Calculated properties

| crystal | case | functional | remark | result |
|---|---|---|---|---|
| interstitial C near the interface of SiO2 on 4H-SiC(1-100) | 1.0 Å into the amorphous SiO2 from interface 2, bonded to 1 C + 3 Si at charge +2, bonded to 1 C + 2 Si at charge -2 | DFT-HSE06 | one site in one model; a metastable level; its depth differs with its charge; this method missed its lab check; includes rebonding | vertical charge transition level (charge +2 to +1) above the valence-band maximum of 4H-SiC 1.98 eV; energy gained by relaxing the defect in charge state +1 from the geometry of charge state +2 1.56 eV; ΔQ between the relaxed geometries of charge states +2 and +1 2.1 amu^½ Å |
| interstitial C defect in the near-interface region of an Al₂O₃/4H-SiC(0001) stack | 0.7 Å into the amorphous Al2O3 from interface 1, the Si face, (0001), of 4H-SiC against Al2O3, bonded to 1 C + 3 Si at charge +2, bonded to 4 Si at charge -2 | DFT-HSE06 | one site in one model; a metastable level; includes a wider rearrangement of the stack; the defect moves or rebonds away from this site; not converged with the cell's size; this method missed its lab check; includes rebonding | vertical charge transition level (charge -1 to -2) above the valence-band maximum of 4H-SiC 2.30 eV; energy gained by relaxing the defect in charge state -2 from the geometry of charge state -1 1.30 eV; vertical charge transition level (charge -2 to -1) above the valence-band maximum of 4H-SiC -0.06 eV; energy gained by relaxing the defect in charge state -1 from the geometry of charge state -2 1.06 eV; ΔQ between the relaxed geometries of charge states -1 and -2 2.8 amu^½ Å |